HISS run on near-interface O vacancy with 2 N substituting for 2 adjacent O in model 2 of a-SiO2 on a-InGaZnO4, depth in a-InGaZnO4 = 1.2 Å, relative to interface 1 (remark: one site in one model; a metastable level in HSE06; the glass itself may hold the carrier; includes a wider rearrangement of the stack; the same calculation in HSE06 missed its lab check) finished: ε(+2/+1) − E_VBM, a-InGaZnO4 = 0.72 eV